First-principles data

With r²SCAN, we obtain for an O atom (bonded to 2 In and 2 Zn; 3.35 Å from the defect) at an O vacancy (charge 0; the missing O was bonded to 2 In and 2 Zn; nearest metals In at 1.5 Å, Zn at 1.9 Å, Zn at 2.4 Å, In at 2.5 Å and Zn at 2.9 Å) in amorphous indium zinc oxide with an atomic In:Zn ratio of 1:2 (remark: such values missed their lab check; a learned potential made the glass; includes a lasting rearrangement of the glass) a ¹⁷O quadrupolar coupling constant C_Q of -1.68 MHz and a quadrupole asymmetry parameter η of 0.34.

Calculations on the point defect Co_Hf in HfZrO₄ (Pc, #7) (polar orthorhombic phase, Hf and Zr in alternate (001) planes, charge -1, spin 2, about C1 symmetry, nucleus: O with 1 Hf at 2.10 Å, 2 Zr at 2.11 to 2.23 Å and 1 Co at 2.22 Å, 2.22 Å from the atom with the most spin) with r2SCAN on HSE06 geometries (remark: in a test radical the isotropic part was over 25% off the all-electron value) yield an isotropic hyperfine interaction with the oxygen-17 nucleus of -10.6 MHz and an anisotropic ¹⁷O hyperfine coupling constant b (A∥ = a + 2b) of -3.84 MHz.

With B2GP-PLYP-D3(BJ)//ωB97X-D3(BJ), we obtain for the gas-phase dissociative ionization e⁻ + CrCp(CO)2(NO) → Cr(CO)2(NO)⁺ + Cp + 2 e⁻ (remark: not checked against measurements; the double hybrid and the other functionals disagree; a ground state's spin is unsure) a 0 K thermochemical threshold energy of 13.38 eV.

With HSE, we obtain for interstitial H near the interface of GeO2 on Ge(001) (1.9 Å into the amorphous GeO2 from interface 2, bonded to 1 O at charge +1, bonded to 1 Ge at charge -1, Fermi level at the VBM of Ge, against H2 molecules) (remark: one site in one model; not checked against measurements) an E_form(q = +1) of -0.39 eV.

With harmonic transition-state theory on RPBE//rev-vdW-DF2, we obtain for the reaction Mo(CH2CHCH2)(Cp)* → Mo(Cp)* + CH2CHCH2* on Mo(111) (remark: an adsorbate's ring lies on the surface, and has nearly left its metal; the barrier may be too low, as DFT didn't follow the whole path) a log10(k1/s⁻¹), forward step, T = 200 °C of 8.5, a log10(k1/s⁻¹), forward step, T = 300 °C of 9.2 and a log10(k1/s⁻¹), forward step, T = 400 °C of 9.8.

Calculations on the reaction SiH4* → SiH3* + H* on Si-terminated PtSi(011) (axes b < a < c) precovered with 15.8 Si per nm² (1.58 nm² cell) with harmonic transition-state theory on optB88-vdW//rev-vdW-DF2 (remark: the same calculation in rev-vdW-DF2 missed its lab check on clean surfaces' barriers; the search may have missed a lower arrangement of the layer) yield a log10(k1/s⁻¹), forward step, T = 200 °C of 5.8, a log10(k1/s⁻¹), forward step, T = 300 °C of 6.8, a log10(k1/s⁻¹), forward step, T = 400 °C of 7.4 and a log10 of the probability of reaction per surface impingement from the gas at 300 °C of -4.5.

Calculations on the band of the C-H stretch of CH3 bonded to C (mixed with the C-H stretch of CH2 bonded to C and Ga; one mode per cell) at the reacting site after the step O-H* + GaEt3 → O-GaEt2* + C2H6 on (1̄11) facet of monoclinic HfO₂ hydroxylated to 2.3 terminal and 2.3 bridging OH sites per nm² (supercell cross-section 1.3 nm²) with r2SCAN+rVV10 (remark: not checked against measurements; the product may have lower forms) yield a surface-normal component of the infrared intensity per cell of 26 km/mol.

With G0W0 from r2SCAN + r2SCAN+rVV10 relaxation energies, we obtain for Sn on As's site in Al2SbAs (P-4m2) (an ordered alloy) (remark: spin-orbit coupling matters here, and is left out; not converged with the cell's size; not checked against measurements) a (0/−1) level relative to the valence band maximum of 0.45 eV.

Calculations on In impurity at the Σ5 (210)[001] symmetric tilt grain boundary in face-centered cubic Ir (one segregated atom for every 0.83 nm² of boundary) with r²SCAN (remark: only its sign was checked against measurements; the fracture surfaces are metastable) yield a Rice-Wang strengthening energy per solute atom (positive = strengthening, negative = embrittling), solute in its most stable site on either fracture surface of -1.67 eV and a ΔW_sep per unit area with the solute on its preferred fracture surface, at the most stable site of -0.32 J m-2.

With r2SCAN+rVV10, we obtain for the reaction Cl* → Cl(g) (desorption of a radical) at a surface In atom on otherwise clean InP(110) (a neighbouring P bears nothing, 1.47 nm² cell) an In-Cl bond length before breaking of 2.37 Å.

With RPBE on rescaled r2SCAN geometries, we obtain for a free-standing (100) slab, 1.79 nm thick, of TaC (Fm3̄m, #225) (8-layer slab at 300 K, current in the [001] direction) (remark: not checked against measurements) a ballistic conductance per unit width of 21.7 G₀/nm, a ballistic conductance per unit area of 0.935 ×10¹⁵ S/m², a per-area ballistic conductance ratio (G/A)/(G/A)_bulk of 1.01 and an electrical conductivity normalized to the bulk value for the same constant relaxation time of 0.836.

With r2SCAN+rVV10//rev-vdW-DF2, we obtain for SiHI₂(ads) → SiHI(ads) + I(ads) over Si-precovered (14.4 per nm²) Ru/Si-terminated RuSi(110) of the CsCl type (cell cross-section 0.97 nm^2) (remark: the same calculation in rev-vdW-DF2 missed its lab check on clean surfaces' barriers) a reaction barrier measured from the adsorbed reactant of 0.28 eV and a ΔETS relative to the clean surface (gas-phase reference for both) of 1.32 eV.

Calculations on one impact of a neutral 50 eV Xe atom on bare Si(100) p(2x2) slab with tilted dimers (incidence along the surface normal, impact parameter 1.79 Å with respect to first-layer Si and 0.84 Å with respect to Si at 1.4 Å depth, surface temperature 0 K, depth counted downward from the top host atom) with r2SCAN molecular dynamics (remark: one trajectory, not a mean) yield an instantaneous depth of the bombarding particle 1.3 fs into the trajectory of -3.74 Å, an instantaneous depth of the bombarding particle 8.9 fs into the trajectory of -3.09 Å, an instantaneous depth of the bombarding particle 16.5 fs into the trajectory of -2.44 Å, an instantaneous depth of the bombarding particle 24.1 fs into the trajectory of -1.79 Å, an instantaneous depth of the bombarding particle 31.9 fs into the trajectory of -1.14 Å and an instantaneous depth of the bombarding particle 40.1 fs into the trajectory of -0.50 Å.

With r2SCAN+rVV10, we obtain for the reaction Si-N + HBr → Si-Br + H-N of one molecule with one Si-N bond in amorphous SiOCN with 11% H (modelled as Si40O40N18C10H14) (at one 1.73 Å bond picked as typical, with the attacked Si bonded to 3 O and 1 N, and the leaving N to 3 Si at angles of 115° and 122° to the bond) (remark: barely checked against measurements; the glass is a bond-switching model; probably about 0.2 eV too low, to judge by coupled cluster on molecules; the highest of 2 saddles) a transition state energy ETS (referenced to the free gas and pristine glass) of 1.87 eV and an Ea (from the molecule's lowest state next to the bond) of 2.34 eV.

With HISS, we obtain for the point defect S_O in monoclinic Ga₂O₃ (O site, CN = 3 (Ga), d_avg = 1.91 Å, M = 0 μB (q = +2), 1 μB (q = +1)) (remark: a lower electronic state was found; one charge is never the lowest (negative U); such values missed their lab check) a lattice relaxation energy in charge state +2, starting from the relaxed structure of charge state +1 of 3.50 eV.

With r²SCAN, we obtain for near-interface In_Al in an a-Al₂O₃/a-InGaZnO₄ stack (site in the amorphous InGaZnO₄ film, 0.2 Å off interface 1, CN = 5 (O)) (remark: one site in one model; a metastable level in HSE06; involves a charge at which the stack's own anions bond to each other; the same calculation in HSE06 missed its lab check) a (+2/+1) charge transition level above the VBM of amorphous InGaZnO₄ of 0.44 eV.